Calculated properties

cubic RuCu2Al (Fm-3m, #225) by MACE-MPA-0 (machine-learned potential) → lowest zone-centre optic mode frequency (negative when imaginary) 169.1 cm-1